First-principles data

triclinic Au2 H1 P1 S4 (space group P1) by WC => enthalpy of formation -0.09 eV atom⁻¹
scheelite-type yttrium orthovanadate (space group I41/a) by PBEsol => VRH shear modulus G 60.62 GPa, Young's modulus (Voigt–Reuss–Hill average) 160.8 GPa, c11 250.1 GPa, c12 127.1 GPa, c13 103.8 GPa, c33 222.0 GPa [experiment: YVO4 (I41/amd): Young's modulus = 133 GPa]